{"compound": "ordered Sn0.25Ge0.5Si0.25O2", "space_group": "Pm", "system": "uniaxial strain ∥ [010]: -1.5%", "method": "rigid-ion Morse (force field)", "V/N [A^3/atom]": 10}
{"compound": "WCrP2I2", "space_group": "P-6m2", "method": "DFT-PBE", "N(E) within ~0.2 eV of EF [states/eV per atom]": 0.631}
{"compound": "FeB-type TiSi", "system": "at 2.5 GPa", "method": "DFT-PBEsol", "V/N [A^3/atom]": 14}
{"compound": "WC-type VN", "method": "DFT-PBE", "mean Fermi velocity ⟨vF⟩ [10⁵ m/s]": 2.505}
{"compound": "Pt2Ni3Cu5", "space_group": "C2/m", "method": "EAM (force field)", "G_Hill [GPa]": 65.48, "Young's modulus (Voigt–Reuss–Hill average) [GPa]": 175.0, "Poisson's ratio (Hill)": 0.336, "polycrystalline longitudinal sound velocity [km/s]": 4.571, "vt (polycrystal) [km/s]": 2.271, "Debye temperature from elastic wave velocities [K]": 335.6}
{"compound": "C3Si5", "space_group": "Amm2", "method": "MACE-MPA-0 (machine-learned potential)", "formation enthalpy [eV per atom]": 0.3}
{"compound": "alpha-ZrSi", "space_group": "Pnma", "system": "+1.5% biaxial strain parallel to (010)", "method": "DFT-PBE", "calculated energy gap [eV]": 0.0, "experiment": "unstrained ZrSi (B27, Pnma): band gap = 0 eV (metallic, no gap)"}
{"compound": "ordered Hf1.5Zr1.5Al3C5", "space_group": "P3m1", "system": "+4.5% biaxial strain parallel to (11-20)", "method": "DFT-PBE", "V/N [A^3/atom]": 13}
{"compound": "In3Sn2", "space_group": "Fmmm", "method": "DFT-PBEsol", "unit cell dimension a [angstrom]": 4.380, "unit-cell parameter b [angstrom]": 4.780, "lattice parameter c [angstrom]": 24.80, "mass density [g/cm³]": 7.443, "mean nearest-neighbour distance [angstrom]": 3.242, "minimum first-shell distance around Sn [angstrom]": 3.242}
{"compound": "InGaTe2", "space_group": "P-6m2", "method": "r2SCAN+D4", "calculated energy gap [eV]": 0.5}
{"compound": "SnS2", "space_group": "Fm-3m", "method": "RPBE", "N(E) within ~0.2 eV of EF [states/eV per atom]": 0.864}
{"compound": "CsCl-type CsAu", "system": "uniaxial strain ∥ [110]: -2%", "method": "DFT-PBE", "remark": "without LO-TO splitting", "highest-frequency Γ mode without LO–TO splitting [cm⁻¹]": 51}